DFT results

compound	space group	system	theory	calculated band gap Eg [eV]
Sn2SeTe	Amm2	+3% biaxial strain in (001), no Poisson relaxation	rev-vdW-DF2	0.42
Sn4S3Se	-	sheet, +2.25% biaxial strain in its plane	HSE06@PBE	1.59